Calculated properties

We ran r2SCAN+rVV10//rev-vdW-DF2 on the dissociation of adsorbed C₆H₆ into adsorbed cyclo[CCHCHCHCHCH] and adsorbed H on Mo(110) (remark: not checked against measurements) and found that its reaction energy (each species adsorbed separately) is 0.07 eV.